First-principles data

| Crystal | Space group | System | Theory | Remark | Result |
|---|---|---|---|---|---|
| corundum (alumina) | - | nearest-neighbor Mg_Al–Si_Al pair, charge -1, spin 1/2, about C1 symmetry, nucleus: O with 3 Al at 1.80 to 1.92 Å, 2.34 Å from the atom with the most spin | DD-PBE0 on HSE06 geometries | this charge is never the stable one | isotropic hyperfine interaction with the oxygen-17 nucleus -103 MHz; axial component of the ¹⁷O hyperfine tensor, (A∥ − A_iso)/2 -12.3 MHz; ¹⁷O C_Q 2.46 MHz; spin-up minus spin-down electron count in the atom's Voronoi cell 0.089 electrons |
| monoclinic hafnium oxide | - | nearest-neighbor Sc_Hf–Sc_Hf pair, charge -1, spin 1/2, about C1 symmetry, nucleus: O with 2 Hf at 2.01 to 2.03 Å and 1 Sc at 2.15 Å, 2.77 Å from the atom with the most spin | DD-PBE0 on HSE06 geometries | this charge is never the stable one | isotropic hyperfine interaction with the oxygen-17 nucleus -2.58 MHz; axial component of the ¹⁷O hyperfine tensor, (A∥ − A_iso)/2 -4.00 MHz; ¹⁷O C_Q 0.72 MHz; spin-up minus spin-down electron count in the atom's Voronoi cell 0.021 electrons |
| ordered Hf0.5Zr0.5O2 | Pc | Ag_Hf center, polar orthorhombic phase, Hf and Zr in alternate (001) planes, charge +1, spin 1, about C1 symmetry, nucleus: O with 2 Zr at 2.18 to 2.27 Å, 1 Hf at 2.24 Å, 1 O at 2.35 Å and 1 Ag at 2.52 Å, with the most spin | PBEsol on HSE06 geometries | a lower, rearranged state exists | isotropic hyperfine interaction with the oxygen-17 nucleus -13.2 MHz; axial component of the ¹⁷O hyperfine tensor, (A∥ − A_iso)/2 -41.2 MHz; ¹⁷O C_Q -8.47 MHz; spin-up minus spin-down electron count in the atom's Voronoi cell 0.543 electrons |
| monoclinic zirconia | - | Co_Zr center, charge -2, spin 3/2, about C1 symmetry, nucleus: O with 3 Zr at 2.10 to 2.19 Å and 1 Co at 2.32 Å, 2.32 Å from the atom with the most spin | r2SCAN on HSE06 geometries | in a test radical the isotropic part was over 25% off the all-electron value | isotropic hyperfine interaction with the oxygen-17 nucleus -9.63 MHz; axial component of the ¹⁷O hyperfine tensor, (A∥ − A_iso)/2 -1.90 MHz |